Task: estimate the r2SCAN+rVV10 result for HfTiCr4 (F-43m) (1 + 1 superlattice).
Answer: DOS near E_F (about ±0.4 eV) 0.613 states/eV per atom

Task: estimate the r2SCAN result for orthorhombic Pd4Ag2AlGa (Pmmm) (1 + 1 superlattice).
Answer: DOS near E_F (about ±0.4 eV) 0.280 states/eV per atom